Computed values

gaseous [BaH2]2 by PBE0-D3(BJ) -> dipole moment 0.01 D, HOMO level -4.78 eV, calculated HOMO/LUMO gap, ΔE$_{H}$-L 3.97 eV, zero-point vibrational energy 52.2 kJ mol⁻¹, standard molar entropy at 298 K 299 J/(mol K), wavenumber of the strongest IR-active mode in the harmonic approximation 869 cm^-1
pristine Rh(111), C atom (in C2H5Ga; bonded to 3 H and C) of reacted GaEt3 (split into C2H5Ga (on Rh) and 2 × C2H5 (on Rh)), coverage 1.01 per nm² by r2SCAN ΔSCF on r2SCAN+rVV10 geometries (remark: not checked against measurements; other products may be lower; the hole is probably overscreened in this small cell; a charge-transfer final state, so the main line may lie higher) -> ΔE$_{B}$(C 1s) relative to C bonded to 3 H and C in GaEt3(g), after adding the adsorbate-free surface's work function Φ -0.36 eV, final-state (screening) part of the C 1s shift (relative to C bonded to 3 H and C in gaseous GaEt3, after adding the adsorbate-free surface's work function) -1.66 eV
(11$\bar{2}$2) twin interface in WC with the WC-type structure by r²SCAN (remark: not checked against measurements) -> work of decohesion to relaxed, pristine free surfaces 4.94 J m-2, single-crystal cleavage work parallel to the boundary planes 8.52 J m-2
Ta(NH$_{2}$)* → Ta(NH)* + H* on the N-terminated ε-TaN(10$\bar{1}$1) surface by harmonic transition-state theory on r2SCAN+rVV10//rev-vdW-DF2 (remark: the same calculation in rev-vdW-DF2 missed its lab check on barriers) -> lg(k$_{fwd}$/s⁻¹) at 200 °C 4.1, lg(k$_{fwd}$/s⁻¹) at 300 °C 5.8, lg(k$_{fwd}$/s⁻¹) at 400 °C 6.9, log10 k$_{b}$ (s⁻¹ per site, unit coverages) at 300 °C -3.9
O vacancy in the vicinity of the a-Al$_{2}$O$_{3}$/a-ZrO$_{2}$ interface, 0.9 Å into the amorphous Al2O3 from interface 1, at a site bonded to 2 Al + 1 Zr by HSE (remark: one site in one model; shallow levels aren't counted; includes a wider rearrangement of the stack; a lower structure may be missing) -> energetically favored charge state with the Fermi level at the top of the valence band of amorphous ZrO$_{2}$ 2 e, charge state of lowest formation energy at the conduction band minimum of amorphous ZrO$_{2}$ 0.00 e
SiCl2 adsorbed on Si-terminated hexagonal MoSi2(10-11) by RPBE//rev-vdW-DF2 (remark: the same calculation in rev-vdW-DF2 missed its lab check on binding energies; some starts fell apart, so it may be short-lived) -> adsorption Gibbs free energy ΔG$_{ads}$(T, p) at T = 200 °C and p = 10 Pa, harmonic approximation -0.29 eV, adsorption Gibbs free energy ΔG$_{ads}$(T, p) at T = 300 °C and p = 10 Pa, harmonic approximation -0.03 eV, adsorption Gibbs free energy ΔG$_{ads}$(T, p) at T = 400 °C and p = 10 Pa, harmonic approximation 0.22 eV
reaction Al(N(CH3)2)(CH3)* → Al(N(CH3)2)* + CH3* on Al/Sc-terminated Al3Sc(111) by r2SCAN+rVV10//rev-vdW-DF2 (remark: this method puts whole depositions too far uphill) -> surface reaction energy ΔE, each adsorbate in its own cell 0.54 eV
pseudomorphic Cu overlayer on Au(111), 2 monolayers by r2SCAN+rVV10 -> vacuum level relative to the Fermi level 4.38 eV, d$_{min}$ between first-ML atoms and substrate Au 2.64 angstrom, Bader charge q per atom, first atomic layer 0.19 e, unsigned Hirshfeld spin moment per atom in the outermost layer 0.00 μB, first moment of the top layer's d-projected DOS relative to E$_{F}$ -2.17 eV
La$_{4}$B$_{4}$Cl$_{5}$ [#12], r2SCAN structure, axes b < c < a by PBEsol + Boltzmann transport with a constant mean free path (remark: the same calculation in r2SCAN missed its lab check; may not be converged; so anisotropic that a polycrystal's value can lie far from the mean; numerically unsure, as it hardly conducts in one direction) -> orientation-averaged normal Hall coefficient at 295 K (low field, negative for n-type conduction) 157 ×10⁻¹⁰ m³/C
Y-Pt-Sn compound YPtSn [#62], r2SCAN structure, axes b < a < c by r2SCAN with spin–orbit coupling + Boltzmann transport with a constant mean free path (remark: the same calculation in r2SCAN missed its lab check; a component's sign depends on the scattering that is assumed; so anisotropic that a polycrystal's value can lie far from the mean) -> 295 K ordinary Hall coeff. (low field, B along a, − for electrons, + for holes) 5.53 ×10⁻¹⁰ m³/C, ordinary low-field Hall coefficient R$_{H}$ for B ∥ b at 295 K (negative for electrons) -1.48 ×10⁻¹⁰ m³/C, ordinary Hall resistivity per unit field ρ$_{H}$/B at 295 K for weak B along c (negative for electron-like conduction) 3.13 ×10⁻¹⁰ m³/C, orientation-averaged normal Hall coefficient at 295 K (low field, negative for n-type conduction) 2.39 ×10⁻¹⁰ m³/C
wurtzite ZnO [#186], point defect Sn$_{\mathrm{Zn}}$, charge +1, spin 1/2, about C3v symmetry, nucleus: O with 4 Zn at 1.95 to 1.97 Å, 4.99 Å from the atom with the most spin, mean of 3 alike by PBEsol on HSE06 geometries (remark: probably depends on the cell's size) -> isotropic part of the ¹⁷O hyperfine tensor -12.9 MHz, anisotropic ¹⁷O hyperfine coupling constant b (A∥ = a + 2b) -0.46 MHz, nuclear quadrupole coupling constant of ¹⁷O -0.19 MHz, spin-up minus spin-down electron count in the atom's Voronoi cell 0.007 electrons
copper (111) substrate carrying an adsorbed layer of atomic chlorine, 0.9 nm² cell by r2SCAN+rVV10//rev-vdW-DF2 (remark: at best metastable in rev-vdW-DF2; lies above a mixture of thinner and denser layers in rev-vdW-DF2) -> E$_{form}$ per adsorbate (mean, 11.1 nm⁻², Cl$_{2}$(g) reference) -1.49 eV
bare Mo(110) surface, HfCl4 adsorbed on a full inhibitor layer of pyridine (bound by pyridine → C5H4N* + ½ H2; 4.6 per nm²), 1.54 nm² cell by r2SCAN+rVV10 (remark: not checked against measurements) -> energy change on adsorption of the intact molecule (negative if bound) -0.48 eV
the reaction RuO3* → RuO2* + O* on Ru(0001) precovered with 15.7 Si per nm², 1.02 nm² cell by RPBE//rev-vdW-DF2 (remark: this method puts whole depositions too far uphill; the surface itself rearranges; an adsorbed state may be short-lived; the layer is metastable) -> surface reaction energy ΔE, each adsorbate in its own cell -1.16 eV
gaseous GeMe2Et, name: ethyldimethylgermanium by ωB97M-V//ωB97X-D3(BJ) (remark: not checked against measurements) -> VIE 7.15 eV, ionization energy (adiabatic) 6.15 eV, E(neutral) − E(anion) with both at the neutral equilibrium geometry 0.53 eV, adiabatic electron affinity (AEA) 1.26 eV, E(neutral) − E(anion) at the anion's equilibrium geometry 1.75 eV
adsorbate-free monoclinic WO$_{3}$(001) surface, ordered monolayer of the carboxylic acid C9H18O2 (R-COOH → RCOO* + H*, R = octyl, H* on a surface anion), 1.84 molecules per nm², 1 per cell by rev-vdW-DF2 (remark: this kind of calculation missed its lab check; such tilts were far too large; protons moved, so the layer isn't quite the equation's product) -> chain tilt angle from the surface normal 72 °
splitting of cyclo[CH$_{2}$CH$_{2}$CH$_{2}$CH$_{2}$CH$_{2}$CH$_{2}$] into cyclo[CH$_{2}$CH$_{2}$CH$_{2}$CH$_{2}$CH$_{2}$CH] and atomic hydrogen on silicon-terminated tetragonal WSi$_{2}$(112) (all species adsorbed) by harmonic transition-state theory on optB88-vdW//rev-vdW-DF2 (remark: the same calculation in rev-vdW-DF2 missed its lab check on barriers) -> lg(k$_{fwd}$/s⁻¹) at 200 °C -1.4, lg(k$_{fwd}$/s⁻¹) at 300 °C 1.0, lg(k$_{fwd}$/s⁻¹) at 400 °C 2.6, log10 k$_{b}$ (s⁻¹ per site, unit coverages) at 300 °C -6.1, log10 of the fraction of gas-phase collisions with the surface that lead to reaction at 300 °C -9.7
SiO2 on the polar faces of GaN, Ga atom (bonded to 3 N at 1.97 to 2.12 Å and 1 Ga at 2.63 Å; 1.8 Å from the defect's centre; 6.2 Å into the GaN from the interface at the Ga face (0001) of GaN) at an N vacancy (charge -1; 5.9 Å into the GaN from the interface at the N face (000-1) of GaN) in a stack by HSE (remark: one small model of the interface) -> IAO-derived net atomic charge q(Ga) in the ground state 0.55 e
an O vacancy in amorphous In-Ga-Zn oxide (In:Ga:Zn = 5:1:3), 168-atom sample no. 2, Fermi level at the conduction band minimum, against ½O2 by HSE06 (relaxed in HSE06) (remark: a learned potential made the glass; not checked against measurements) -> lowest defect formation energy over all sites, charge state +2 1.60 eV, lowest defect formation energy over all sites, charge state 0 2.27 eV
tungsten cobalt boride W$_{2}$CoB$_{2}$ [#71] by GGA-PBEsol (remark: not checked against measurements) -> specific Sharvin conductance, (111) plane 0.720 ×10¹⁵ S/m², orientation-averaged ballistic conductance per unit area 0.700 ×10¹⁵ S/m²
W-on-Nb substitutional defect at the 180° ferroelectric domain wall parallel to (11$\bar{2}$0) in R3c LiNbO$_{3}$, the Y wall, charge +1, defect at (0, 0, 0) of the non-polar parent's rhombohedral cell, one defect per 82 Å² of wall by PBEsol on r2SCAN+rVV10 geometries (remark: not checked against measurements; uncorrected for its images' field, which can attract the wall) -> barrier to the wall stepping through the defect in the more favourable direction 0.193 eV, migration barrier for the domain-wall step through the defect, harder direction 0.194 eV, largest overall uphill energy for the domain wall to get past the defect, easier of the two directions 0.193 eV, overall activation energy for the domain wall to cross the defect, harder direction 0.194 eV
bare Pt(111) surface, reaction [C6H7N]* + Ru(tmm)(CO)3 → [C6H7N]Ru(tmm)(CO)2* + CO (Ru(tmm)(CO)3 = tricarbonyl(trimethylenemethane)ruthenium) at a full inhibitor layer of aniline (bound by aniline → aniline*; 1.8 per nm²), 1.67 nm² cell, gas at 10 Pa by transition-state theory on optB88-vdW//r2SCAN+rVV10 (remark: not checked against measurements; a spectator ligand has slipped on or left its metal; an unconfirmed saddle; the product can fall back, so it assumes a further step that takes 1 s; the separated products may be too high; with estimated vibrations) -> log10 of the net rate per site in s⁻¹ at 150 °C, ignoring competing reactions -0.3, log10 of the net rate per site in s⁻¹ at 250 °C, ignoring competing reactions -0.3, log10 of the net rate per site in s⁻¹ at 350 °C, ignoring competing reactions -1.0
substitutional F on the O site in amorphous In-Ga-O (In:Ga = 2:1), at an O site originally bonded to In at 2.12 Å, In at 2.15 Å, In at 2.24 Å, In at 2.26 Å by DD-PBE0 (remark: a learned potential made the glass; not checked against measurements; one site in one model) -> (1−/1+) CTL below the CBM -0.70 eV
gaseous CF2ClI, name: chlorodifluoroiodomethane by CCSD(T)//ωB97X-D3(BJ) (remark: not checked against measurements) -> E(neutral) − E(anion) with both at the neutral equilibrium geometry 0.18 eV, adiabatic electron affinity (AEA) 1.36 eV, E(neutral) − E(anion) at the anion's equilibrium geometry 2.54 eV
klockmannite CuSe, r2SCAN structure by LAK + Boltzmann transport with a constant mean free path (remark: not checked against measurements) -> three-axis average of the transverse orbital MR at a field-mean free path product of 100 T nm 0.98 %, three-axis average of the transverse orbital MR at a field-mean free path product of 1000 T nm 32 %, relative resistivity change from orbital motion in a longitudinal magnetic field, averaged over three axes at Bℓ = 100 T nm 0.43 %, relative resistivity change from orbital motion in a longitudinal magnetic field, averaged over three axes at Bℓ = 1000 T nm 4.8 %
Al-Ti compound Al$_{3}$Ti [#139], freestanding 1.14 nm (112) film, D022 structure, 5 atomic layers by r²SCAN (remark: magnetic here, unlike the bulk, perhaps spuriously) -> geometry-optimised interlayer separation (layers 1 and 2 from the top) 2.280 angstrom, geometry-optimised interlayer separation (layers 2 and 3 from the top) 2.291 angstrom, geometry-optimised interlayer separation (layers 3 and 4 from the top) 2.291 angstrom
In-terminated InAs(001) capped with Al$_{2}$O$_{3}$, As atom (bonded to 4 In at 2.67 to 2.91 Å; 1.7 Å into the InAs from the interface) in a stack by PBEsol ΔSCF on HSE06 geometries (remark: atoms' shifts narrowly missed their lab check; one small model of the interface) -> As 3d BE shift (reference: mean peak position inside the InAs) 0.03 eV, As 3d XPS shift (initial-state part, referenced to the average peak position inside the InAs) 0.10 eV, final-state contribution to the As 3d core-level shift relative to the mean line inside the InAs -0.07 eV
SiF$_{2}$/NiSi(010) adsorption system, bare substrate, Pnma axes with b < a and b < c, coverage 0.89 per nm², reacted: split into SiF (on Ni and Si) and F (on Si), 1 Si-F bond opened by r2SCAN+rVV10 (remark: not checked against measurements; the thin slab distorts; the surface is metastable, as it has a lower form; other products may be lower) -> reactive adsorption energy from the gas (negative if exothermic) -3.14 eV
aqueous cleavage of the In-O bond of In(OH)2(H2O)-OZn(OH)(H2O)2 (a cluster model of an oxide of In, Ga, Zn or Sn, such as IGZO or ITO) by H3PO4, 3 further explicit waters, etchant at 1 mol/L, a path on which the metal first binds the new group by PBE0-D3(BJ)/SMD//B3LYP-D4 (remark: this method missed its lab check; the metal has fewer neighbors than in many solids, so may react far more easily than its film; the metal may hold too few waters; ωB97M-V's barriers on metals are below measured ones; forms with a further bridge, which can be much lower, were left out) -> ΔG‡(25 °C, largest rise from reactants or any earlier minimum) 24.3 kJ mol⁻¹, log10(k$_{Eyring}$/s⁻¹) per bond at 25 °C with 1 mol/L etchant 8.5
reaction TaCp(CO)3* → TaCp(CO)2* + CO* on Al-terminated Al3Ta(110) by rev-vdW-DF2 (remark: this method missed its lab check) -> forward barrier E$_{a}$,fwd, referenced to the adsorbed reactant 1.15 eV
amorphous Si3N4 with 4.3 NH2 and 4.3 NH per nm², reaction Mo(PhEt)2 → Mo(PhEt)* + PhEt (Mo(PhEt)2 = bis(ethylbenzene)molybdenum) at a full inhibitor layer of acetylacetone (enol) (bound by Hacac + NH2* → C5H7O2* + NH3; 3.4 per nm²), less one molecule per cell,, 1.16 nm² cell by r2SCAN+rVV10 (remark: not checked against measurements; its edge-sharing tetrahedra may be unusually reactive; one patch of a glass that a learned potential made; the slab has a lower form) -> ΔE$_{rxn}$ (separated reactants → separated products) 2.32 eV
monoclinic HfO2 [P21/c], Mn on Hf's site, net spin 3 μB at charge 0 and 4 μB at charge -1 by r2SCAN + one-dimensional multiphonon theory with HSE06 coupling (remark: from an extrapolated curve; such values missed their lab check badly, and real capture can be far faster) -> σ$_{n}$ (direct multiphonon, 300 K, q = 0) 1.2e-20 cm²